First-principles data

platinum disulfide (PtS2), 2D slab, at the lattice parameters of PtSe2
functional: HSE06
valence band maximum below the vacuum level: 6.83 eV